| Compound | Symmetry | Case | Method | Remark | Result | measured |
|---|---|---|---|---|---|---|
| Ag5CuSn2 | Pmm2 | -0.5% axial strain in the [010] direction | PET-OMAD-S (machine-learned potential) | - | average volume per atom 17.4 Å3/atom | - |
| Al3P2As | I-4m2 | - | vdW-DF2 | - | elastic constant C13 45.71 GPa; elastic constant C33 107.7 GPa; elastic constant C44 56.80 GPa; isotropic Poisson ratio (VRH) 0.226; HV (empirical estimate) 6.733 GPa; speed of sound (longitudinal, polycrystalline) 6.943 km s⁻¹ | - |
| ordered ScGa0.5Al0.5O3 | P-6m2 | - | GGA-PBEsol | - | calculated Eg 3.19 eV | - |
| GeSb2Te4 | I-4m2 | - | DFT-LDA | doubtful: it includes the strain energy of another functional's geometry | formation enthalpy 0.00 eV per atom | GeSb2Te4 (layered tetradymite-like, R-3m): formation enthalpy = -79.14 kJ/mol (298 K, silver-saturated, extrapolated from 455-505 K, EMF of galvanic cells) |